Computed values

amorphous SiO2 with 4.1 OH/nm², bis(tert-butylimido)bis(dimethylamido)molybdenum adsorbed on a full inhibitor layer of bis(dimethylamino)dimethylsilane (bound by SiMe2(NMe2)2 + H* → SiC4H12N* + C2H7N; 2.1 per nm²), 1.45 nm² supercell, gas pressure 10 Pa
functional: transition-state theory on rev-vdW-DF2//r²SCAN+rVV10
remark: not checked against measurements; one patch of a glass that a learned potential made; the slab has a lower form; with estimated vibrations
common logarithm of the fraction of sites occupied by the intact molecule at equilibrium at 250 °C, disregarding reactions: -9.7